Simulation summary

Q: What does WC give for rhombohedral Sc₆TeO₁₂ [R3̄, No. 148] (P = 8 GPa)?
A: The calculated bandgap is 4.00 eV.

Task: estimate the LDA (VWN) result for trigonal HfSnS₂Te₂ [P3̄m1, No. 164] (under biaxial strain of +2% in the (0001) plane).
Answer: average DOS within approximately ±0.2 eV of the Fermi level 0.193 states/eV per atom